First-principles data

V3Mo (Fm-3m), (110) surface, 8.5 Å film / PBEsol / surface energy σ: 2.77 J m-2
MnFe2 (Fmmm), (001) surface, 11.9 Å film / MEAM (force field) / surface energy σ: 2.31 J m-2
TaPd5Al4 (P4/mmm), (110) surface, 8.4 Å film / PBEsol / surface energy σ: 1.59 J m-2
Ag7Cu3 (Amm2), (010) surface, 7.9 Å film / r2SCAN+SOC (remark: doubtful: it includes the strain energy of another functional's geometry) / surface energy σ: 1.10 J m-2
NbMoSi (Pnma), (001) surface, 16.1 Å film / HSE12s (remark: doubtful: it includes the strain energy of another functional's geometry) / surface energy σ: 2.73 J m-2
Pd3Ge (Pnma), (010) surface, 3.9 Å film / HISS (remark: doubtful: it includes the strain energy of another functional's geometry) / surface energy σ: 1.51 J m-2
Rb2ZrCl2I4 (C2/m), (001) surface, 12.8 Å film / r²SCAN / surface energy σ: 0.06 J m-2
Nb5In2 (C2/m), (001) surface, 14.7 Å film / r2SCAN+SOC / surface energy σ: 2.12 J m-2
Pt5Cu (C2/m), (110) surface, 10.7 Å film / HSE06 (remark: doubtful: it includes the strain energy of another functional's geometry) / surface energy σ: 1.88 J m-2
RbCuO2 (Cmcm), (100) surface, 9.7 Å film / LDA (remark: doubtful: it includes the strain energy of another functional's geometry) / surface energy σ: 0.30 J m-2
Ag5Al4 (I4/mmm), (110) surface, 12.3 Å film / PET-OMat-S (machine-learned potential) / surface energy σ: 0.88 J m-2
Y2Pd2Cu3 (C2/m), (100) surface, 8.9 Å film / LDA (remark: doubtful: it includes the strain energy of another functional's geometry) / surface energy σ: 1.68 J m-2
Ba2Se3 (Cmc21), (010) surface, 13.2 Å film / PBEsol / surface energy σ: 0.41 J m-2
Ca2Mg3Au2Ga (Cm), (010) surface, 10.9 Å film / WC (remark: doubtful: it includes the strain energy of another functional's geometry) / surface energy σ: 1.08 J m-2
ilmenite-type ZnGeO3, (10-11) surface, 8.2 Å film / HSE06 / surface energy σ: 1.37 J m-2
PtZn3 (I4/mmm), (100) surface, 9.5 Å film / r2SCAN+SOC (remark: doubtful: it includes the strain energy of another functional's geometry) / surface energy σ: 1.35 J m-2
D019 Ti3Sn (P63/mmc), (10-10) surface, 10.1 Å film / PET-OMat-S (machine-learned potential) / surface energy σ: 1.36 J m-2
La3Ag3In (P-1), (010) surface, 11.2 Å film / SevenNet-0 (machine-learned potential) / surface energy σ: 0.50 J m-2
SrZrSe3 (Pnma), (010) surface, 7.9 Å film / LDA (remark: doubtful: it includes the strain energy of another functional's geometry) / surface energy σ: 0.68 J m-2
Ti5NbZn6 (Immm), (001) surface, 11.9 Å film / MACE-MPA-0 (machine-learned potential) / surface energy σ: 1.58 J m-2
ZrSb (Cmcm), (010) surface, 5.2 Å film / HSE06 (remark: doubtful: it includes the strain energy of another functional's geometry) / surface energy σ: 0.96 J m-2
Ti4NbGa3 (I4/mcm), (100) surface, 10.1 Å film / r²SCAN / surface energy σ: 2.14 J m-2
Nb5In (P4/mmm), (101) surface, 9.6 Å film / LDA (remark: doubtful: it includes the strain energy of another functional's geometry) / surface energy σ: 2.41 J m-2
perovskite YRuO3, (001) surface, 7.7 Å film / HSE06 (remark: doubtful: it includes the strain energy of another functional's geometry) / surface energy σ: 1.61 J m-2
CsSnSe3 (P-1), (100) surface, 17.7 Å film / r²SCAN / surface energy σ: 0.16 J m-2
KNaPdSe2 (Cmc21), (110) surface, 3.6 Å film / r²SCAN (remark: doubtful: it includes the strain energy of another functional's geometry) / surface energy σ: 0.61 J m-2
CuInTe2 (Pmn21), (100) surface, 6.6 Å film / HSE06 (remark: doubtful: it includes the strain energy of another functional's geometry) / surface energy σ: 0.27 J m-2
KNaEuNbO5 (P4/nmm), (100) surface, 11.3 Å film / PBEsol / surface energy σ: 0.74 J m-2
Ti2Ru3Sb2 (R3m), (11-20) surface, 6.5 Å film / SevenNet-0 (machine-learned potential) / surface energy σ: 1.08 J m-2
LaO2 (Immm), (100) surface, 11.1 Å film / SG4 (remark: doubtful: it includes the strain energy of another functional's geometry) / surface energy σ: 1.09 J m-2
Fe2PtNi (R-3m), (11-20) surface, 7.8 Å film / HSE06 (remark: doubtful: it includes the strain energy of another functional's geometry) / surface energy σ: 1.65 J m-2
Nb4Ru5Co (C2/m), (110) surface, 11.9 Å film / PBEsol / surface energy σ: 2.93 J m-2